DFT results

single Co adatom on Ta(110) with Al in a quarter of its top layer | r2SCAN+rVV10 (remark: the added element's arrangement is assumed) | distance to the nearest Ta atom (at the easiest hop's saddle): 2.40 Å | height above the clean surface's outermost atom (at the easiest hop's saddle): 1.80 Å | Bader charge (at the easiest hop's saddle): -0.45 e | magnitude of its Hirshfeld spin moment (at the easiest hop's saddle): 1.90 μB